[B2GP-PLYP-D3(BJ)//ωB97X-D3(BJ)] electron-attachment-induced cleavage of vapor-phase WCl5(NiPr2) into neutral WCl4(NiPr2) and the atomic chlorine anion (remark: not checked against measurements): thermochemical threshold energy at 0 K = -1.39 eV
[r2SCAN meta-GGA] GaAlAs2 (P-4m2) with Cd on 12.5% of the Al sites (1.4×10²¹ cm⁻³), ordered alloy, periodic array of neutral dopants, at the undoped r2SCAN lattice, no spin-orbit coupling (remark: the same calculation in HSE06 missed its lab check): rise of the absorption edge = 0.190 eV
[harmonic transition-state theory on r2SCAN+rVV10//rev-vdW-DF2] the reaction Ni(CH2CHCH2)(Cp)* → Ni(CH2CHCH2)* + (Cp)* on Si-terminated NiSi2(111) precovered with 5.2 I per nm², 1.15 nm² cell (remark: the same calculation in rev-vdW-DF2 missed its lab check on clean surfaces' barriers; any barrier to entering the layer is left out; DFT didn't follow the whole path; may be too fast, as any rise to the separated fragments isn't counted): log10 of the reaction probability per collision from the gas (300 °C, if the layer doesn't block it) = -4.0
[DD-r2SCAN] monoclinic ZrO2, defect pair of strontium on the zirconium site and nitrogen on the oxygen site (SrZr–NO), in its lowest form at each charge (remark: the supercell may bias an open shell's anisotropy; not checked against measurements): lowest principal value of the elastic dipole (positive if it expands the crystal) (charge +2, Fermi level at the valence band top) = 14.2 eV, middle principal value of the elastic dipole (positive if it expands the crystal) (charge +2, Fermi level at the valence band top) = 17.5 eV, highest principal value of the elastic dipole (positive if it expands the crystal) (charge +2, Fermi level at the valence band top) = 26.7 eV